First-principles data

The (010) surface of Hg$_3$STe$_2$ (Cmc2$_1$) (3.8 Å film) was studied in HSE06 hybrid DFT, where its ionization energy equals 5.60 eV.